Computed values

Task: estimate the HSE06 hybrid DFT result for Hf3Ge2 (No. 127) (-3.6% biaxial strain in the (001) plane).
Answer: N(E) within ~0.2 eV of EF 0.468 states/eV per atom, E_strain 50.20 meV per atom and direction-averaged in-plane stress σip (positive for tension) -12.25 GPa

Task: estimate the DFT-LDA result for MnFeCo3Ni3 (P4mm).
Answer: N(E) within ~0.2 eV of EF 1.377 states/eV per atom, spin polarization ratio near the Fermi energy 12.83 % and maximum spin magnetic moment on a single atom 2.542 Bohr magnetons

Task: estimate the AM05 result for AgCu5P (P4/mmm).
Answer: N(E) within ~0.2 eV of EF 0.335 states/eV per atom

Task: estimate the DFT-LDA result for TaMoN (No. 129) (+2% uniaxial strain along [001], other dimensions held).
Answer: N(E) within ~0.2 eV of EF 0.267 states/eV per atom

Task: estimate the HSE06 hybrid DFT result for SnVS2Se2 (No. 187).
Answer: N(E) within ~0.2 eV of EF 0.312 states/eV per atom, spin polarization ratio near the Fermi energy 30.88 % and maximum spin magnetic moment on a single atom 1.659 Bohr magnetons

Task: estimate the OFR2 result for AlB3N3As (No. 6).
Answer: N(E) within ~0.2 eV of EF 0.139 states/eV per atom

Q: What does HSE06 hybrid DFT give for Ag3InSe2 (No. 155)?
A: The N(E) within ~0.2 eV of EF is 0.057 states/eV per atom.

Task: estimate the r2SCAN meta-GGA result for TiV5W2 (I4/mmm).
Answer: N(E) within ~0.2 eV of EF 1.460 states/eV per atom

Q: What does r2SCAN meta-GGA give for Y3InN (No. 221) (on the lattice of Y3TiN) (remark: doubtful: two programs disagree under PBEsol)?
A: The N(E) within ~0.2 eV of EF is 0.401 states/eV per atom.

Task: estimate the HSE06 hybrid DFT result for Zr2GeC MAX phase (+2.25% biaxial strain in the (0001) plane, other dimensions held).
Answer: N(E) within ~0.2 eV of EF 0.300 states/eV per atom, E_strain 17.85 meV per atom and direction-averaged in-plane stress σip (positive for tension) 7.413 GPa

Q: What does r2SCAN meta-GGA give for TiPt4Al3 (No. 123) (on the lattice of TiRu4Al3)?
A: The N(E) within ~0.2 eV of EF is 0.589 states/eV per atom.

Task: estimate the LAK result for MgLa2NbO6 (No. 148) (remark: doubtful: a missing or small moment may come from starting with too little spin, or none).
Answer: N(E) within ~0.2 eV of EF 0.436 states/eV per atom

Task: estimate the r²SCAN+SOC result for VSi2 (No. 139).
Answer: N(E) within ~0.2 eV of EF 0.378 states/eV per atom

Task: estimate the SCAN result for FeCo2Zn (No. 225).
Answer: N(E) within ~0.2 eV of EF 0.927 states/eV per atom, average band velocity magnitude at EF 2.927 10⁵ m/s, spin polarization ratio near the Fermi energy -65.20 % and maximum spin magnetic moment on a single atom 2.838 Bohr magnetons

Task: estimate the r²SCAN+D3(BJ) result for ordered SnS0.5Se1.5 (No. 156) (on the lattice of Mo2SSe3).
Answer: N(E) within ~0.2 eV of EF 0.502 states/eV per atom, elastic stiffness coefficient c11 96.35 GPa, elastic stiffness coefficient c12 34.73 GPa, elastic stiffness coefficient c13 78.76 GPa, elastic stiffness coefficient c33 88.93 GPa and elastic stiffness coefficient c44 3.18 GPa

Task: estimate the r2SCAN meta-GGA result for TaCoPt2Al4 (P4/mmm).
Answer: N(E) within ~0.2 eV of EF 0.377 states/eV per atom, spin polarization ratio near the Fermi energy 2.29 % and maximum spin magnetic moment on a single atom 1.260 Bohr magnetons